DFT results

| compound | symmetry | system | method | remark | result |
|---|---|---|---|---|---|
| Al7Cu2Y2Ca | C2/m | V(Al)^{×} (7-fold site), 36 atoms per supercell, pure elements as reference | HSE06 | doubtful: it includes the strain energy of another functional's geometry | energy of formation 2.1 eV |
| Pd3MgSr2Ge4 | P-4m2 | Mg(Pd)^{×} (5-fold site), supercell size: 30 atoms | r²SCAN+SOC | - | DOS near EF (about ±0.4 eV) 0.441 states/eV per atom |
| Co2NiO4 | I41/amd | V(Ni)^{×}, supercell size: 28 atoms | PBEsol | - | DOS near EF (about ±0.4 eV) 0.672 states/eV per atom; spin polarization near the Fermi level -50.51 %; total magnetic moment per cell 7.998 μ_B; max. atomic spin moment ms 1.365 μ_B |
| CuMg2TeO6 | P1 | V(O)^{×} (site 1 of 6), 30 atoms per supercell, pure elements as reference | HSE06 | doubtful: it includes the strain energy of another functional's geometry | energy of formation 2.8 eV |
| LaFe2Si | R-3m | (11-20) surface, 8.1 Å film | r2SCAN | - | electron work function 3.6 eV |
| Nb2Hf2C3 | P-1 | - | r2SCAN | - | unit cell dimension a 3.239 Å; length of lattice vector b 5.513 Å; c 5.641 Å |
| Al2Y6C | Fm-3m | (111)-oriented surface, d_slab = 16.6 Å | r2SCAN | - | DOS near EF (about ±0.2 eV) 0.635 states/eV per atom |
| Sn2PdRuTa2 | I-42d | - | r2SCAN | - | bulk modulus B 171 GPa |